Calculated properties

| Crystal | Space group | Case | Theory | Remark | Result |
|---|---|---|---|---|---|
| UCo4B | P6/mmm | - | PBEsol+SOC | doubtful: the run may have ended in a false, metastable or unconverged electronic or spin state | density of electronic states g(E) within roughly 0.4 eV on either side of the Fermi level 1.432 states/eV per atom; max. atomic spin moment ms 0.011 Bohr magnetons |
| Al₅Cu₂NiIr₂(0 1 0) surface | Amm2, No. 38 | 6.3-Å-thick slab | HISS | - | work function Φ 4.9 eV |